DFT results

| formula | space group | case | functional | remark | result |
|---|---|---|---|---|---|
| W2Se3Te | P3m1 | +3% biaxial strain in the (0001) plane, other dimensions held | r²SCAN+rVV10 | without LO-TO splitting | highest zone-center phonon frequency 291 cm⁻¹ |
| Au2PdIn | I-4m2 | - | WC | doubtful | mean Fermi velocity 8.847 10⁵ m/s |
| SnTaTi$_2$ | Ama2, no. 40 | - | OFR2 | - | density of states within about 0.2 eV of the Fermi level 1.459 states/eV per atom |
| LiICl$_2$ | P6$_3$/mmc, no. 194 | - | PBEsol+D3(BJ) | - | mean electron effective mass 0.48 electron masses |
| Ta2NbN3 | P-62c | - | OFR2 | - | formation energy -1.4 eV per atom |
| Rb2LiSbCl6 | Fm-3m | - | r²SCAN | - | formation energy -1.7 eV per atom |
| PbGa$_2$HgCl$_4$ | C2/m, no. 12 | - | PET-OMAD-S (machine-learned potential) | - | bulk modulus 21 GPa |
| BAl4As4Sb | Imm2 | - | HSE06 | - | calculated band gap 1.1 eV |
| Nb$_5$HfC$_3$N$_3$ | P3m1, no. 156 | - | MACE-MPA-0 (machine-learned potential) | - | shear modulus (Hill average) 159.2 GPa; Young's modulus (Hill average) 410.9 GPa; elastic constant C11 554.5 GPa; elastic constant C12 207.7 GPa; elastic constant C13 225.3 GPa; elastic constant C33 521.5 GPa |
| SbSeBr (antimony selenobromide) | P3m1, no. 156 | in the unit cell of SbSeCl | rev-vdW-DF2 | - | mean distance to the nearest neighbour 2.855 Å; mean distance from the Br site to its 3 nearest neighbours 3.007 Å |
| AgScSr$_2$O$_4$ | P4/mmm, no. 123 | - | MACE-MPA-0+D3(BJ) (machine-learned potential) | - | formation energy -2.7 eV per atom |
| Ru$_3$Nb | I4/mmm, no. 139 | - | optB88-vdW | - | formation energy -0.1 eV per atom |
| Al$_3$InAs$_2$Sb$_2$ | R3m, no. 160 | - | GGA-PBEsol | - | volume 27 Å³ per atom |
| Cu4SnPbS6 | Cm | - | r²SCAN | - | lowest optical phonon at the zone centre (negative if imaginary) 49.96 cm⁻¹ |
| In$_3$NaAs$_2$Te$_2$ | P$\bar{4}$m2, no. 115 | - | optB86b-vdW | doubtful: it includes the strain energy of another functional's geometry | formation energy -0.3 eV per atom |
| LaSi$_2$NbO$_8$ | I$\bar{4}$m2, no. 119 | - | GGA-PBEsol | without LO-TO splitting | highest zone-center phonon frequency 1031 cm⁻¹ |